First-principles data

Within r2SCAN+rVV10, Li₁₆Cu₃Ag₄AuSb₈ (space group P-4m2) is found to have a formation energy of -0.49 eV/atom.